The (1 1 0) facet of AlAg2 in No. 129 (8.1 Å thick) was studied in AM05 (remark: doubtful: it includes the strain energy of another functional's geometry), where its surface energy equals 1.19 J/m2.
The (0 1 0) facet of Al2Au4Sr3 in No. 12 (4.6 Å thick) was studied in PBEsol, where its surface energy equals 0.87 J/m2.